| compound | symmetry | case | lab value | functional | result |
|---|---|---|---|---|---|
| ScTaSe2Te2 | P3m1 | - | - | PBE+D3(BJ) | density 7.092 g/cm³; mean distance to the nearest neighbour 2.703 Å; lattice constant a 3.565 Å; lattice constant c 13.59 Å; mean distance from the Se site to its 3 nearest neighbours 2.588 Å |
| L12 MnNi3 | - | (001)-plane biaxial strain: -2.25% | - | PBE | density 8.644 g/cm³; mean distance to the nearest neighbour 2.465 Å; shortest distance from Ni to its first shell of neighbours 2.465 Å; longest distance from Ni to its first shell of neighbours 2.524 Å; strain normal to the (001) plane 2.421 % |
| cinnabar-type CdTe | P3221 | - | CdTe (cubic, F-43m): density 5.87 g/cm³ (300 K) | PBE | density 6.173 g/cm³; mean distance to the nearest neighbour 2.892 Å; lattice constant a 4.621 Å; lattice constant c 10.48 Å; shortest distance from Cd to another atom 2.892 Å |
| ScTlSeTe | R3m | - | - | PBE | density 6.466 g/cm³; mean distance to the nearest neighbour 2.956 Å; lattice constant a 4.120 Å; lattice constant c 23.90 Å; mean distance from the Sc site to its 6 nearest neighbours 2.854 Å |
| W2IrCu | Pmm2 | - | - | PBE | density 17.63 g/cm³; mean distance to the nearest neighbour 2.717 Å; lattice constant a 2.750 Å; lattice constant b 4.422 Å; lattice constant c 4.828 Å; mean distance from the Cu site to its 12 nearest neighbours 2.741 Å |
| Hf3Al3C5 | P63/mmc | - | - | PBE | density 8.521 g/cm³; mean distance to the nearest neighbour 2.134 Å; lattice constant a 3.328 Å; lattice constant c 27.48 Å; mean distance from the Hf site to its 6 nearest neighbours 2.367 Å |
| LuSc2F9 | Cmmm | - | - | PBEsol | density 3.493 g/cm³; mean distance to the nearest neighbour 2.022 Å; lattice constant a 5.794 Å; lattice constant b 17.39 Å; lattice constant c 4.115 Å; mean distance from the Lu site to its 6 nearest neighbours 2.107 Å |
| InGaN2 | P3m1 | - | - | PBEsol | density 6.586 g/cm³; mean distance to the nearest neighbour 1.993 Å; lattice constant a 3.354 Å; lattice constant c 5.501 Å; mean distance from the N site to its 4 nearest neighbours 2.059 Å |
| GeSi3O8 | C2/m | - | - | PBE | density 4.667 g/cm³; mean distance to the nearest neighbour 1.788 Å; lattice constant a 8.575 Å; lattice constant b 5.499 Å; lattice constant c 4.299 Å; β of the conventional cell 90.50 ° |
| GaAlAsSb | Pmm2 | - | - | PBEsol | density 4.718 g/cm³; mean distance to the nearest neighbour 2.526 Å; lattice constant a 4.179 Å; lattice constant b 4.179 Å; lattice constant c 5.912 Å; mean distance from the As site to its 4 nearest neighbours 2.498 Å |
| Li3In | Fm-3m | -3% strain applied along the [110] axis | - | PBE | density 3.098 g/cm³; mean distance to the nearest neighbour 2.850 Å; shortest distance from In to its first shell of neighbours 2.858 Å; longest distance from In to its first shell of neighbours 2.884 Å; mean transverse strain 1.096 % |
| HfZr2SnO8 | Amm2 | - | - | PBEsol | density 7.556 g/cm³; mean distance to the nearest neighbour 2.046 Å; lattice constant a 3.557 Å; lattice constant b 7.177 Å; lattice constant c 10.46 Å; mean distance from the Sn site to its 4 nearest neighbours 2.047 Å |